DFT results

B1 MgTe, pressure: 2 GPa | r2SCAN | lattice parameter a: 5.872 Å | ρ: 4.984 g/cm^3 | average nearest-neighbor distance ⟨d_NN⟩: 2.936 Å | minimum distance from Mg to its nearest neighbors: 2.936 Å | maximum first-shell bond length around magnesium: 2.936 Å | volumetric strain: -3.591 % [measured: MgTe (wurtzite, P63mc) at ambient pressure: density = 3.86 g/cm³ (calculated (X-ray) density)]
Ba4BiAsO8 (Cmmm), +1.5% uniaxial strain along [100] | HISS+SOC | calculated lowest direct bandgap: 3.455 eV | elastic strain energy: 1.583 meV atom⁻¹ | uniaxial normal stress (compression negative): 2.035 GPa
CaGeP2O8 (C2/m) | PBEsol | arithmetic mean of the Voigt and Reuss shear moduli: 61.50 GPa | Young's modulus (Voigt–Reuss–Hill average): 149.1 GPa | Poisson's ratio (Hill): 0.212 | v_L (polycrystal): 6.817 km s⁻¹ | isotropic aggregate V_S: 4.120 km s⁻¹
monoclinic Al₃BN₂P₂ (Cm, #8) | HSE06 | calculated lowest direct bandgap: 1.182 eV | hole effective mass m_h* harmonically averaged over directions: 0.384 m_0
K2Cd2SPo2 (C2/m) | HSE06 | ρ: 5.020 g/cm^3 | average nearest-neighbor distance ⟨d_NN⟩: 2.820 Å | lattice parameter a: 14.86 Å | unit cell dimension b: 4.646 Å | c lattice constant: 8.496 Å | cell angle beta (conventional cell): 121.9 °
orthorhombic ScZr₂PdCu₂Al₃ (Amm2, #38) | HSE06 | calculated bandgap: 0.00 eV
LiSr2AgO4 (P4/mmm), -3% uniaxial strain along [001] | HSE06 | average strain perpendicular to the loading direction: 0.339 %
trigonal GaAlBP₃ (P3m1, #156) | MS1 | E_form: -0.33 eV/atom
AuCu (P-6m2) | r2SCAN | E_form: 0.03 eV/atom [measured: AuCu (AuCu I, P4/mmm): formation enthalpy = -17.9 kJ/mol, or -0.0929 eV/atom (298 K)]
RuZn3 (Pmmm) | TM (remark: doubtful: the cell isn't fully relaxed) | average DOS within approximately ±0.2 eV of the Fermi level: 0.695 states/eV per atom | mean Fermi velocity ⟨v_F⟩: 4.063 10⁵ m/s
orthorhombic FeCl₄ (Cmmm, #65) | rVV10 | lattice parameter a: 7.625 Å | unit cell dimension b: 8.297 Å | c lattice constant: 3.423 Å | ρ: 3.031 g/cm^3 | average nearest-neighbor distance ⟨d_NN⟩: 2.237 Å
trigonal LiRuF₆ (P312, #149), (0001) biaxial strain, ε_∥ = +2.4%, ε_⊥ = 0 | HSE06 (remark: without LO-TO splitting) | top zone-centre optical mode: 669 cm^-1
orthorhombic HfNbV₂C₄ (Pmm2, #25), keeping the HfNbTi₂C₄ lattice | PBEsol | average DOS within approximately ±0.2 eV of the Fermi level: 0.454 states/eV per atom
stannite Ag₂CdGeSe₄ (I4̄2m, #121) | LDA | volume per atom: 25.1 Å3/atom
tetragonal CdMgZn₂Te₄ (I4̄, #82) | PET-OMat-S (machine-learned potential) | single-crystal elastic constant C44: 23.23 GPa | Poisson's ratio (Hill): 0.304 | v_L (polycrystal): 3.483 km s⁻¹ | isotropic aggregate V_S: 1.850 km s⁻¹ | elastic Debye temperature θ_D: 193.1 K
tetragonal B₂NP (P4̄m2, #115), (001) biaxial strain, ε_∥ = +2.4%, ε_⊥ = 0 | HSE06@PBE | calculated lowest direct bandgap: 1.352 eV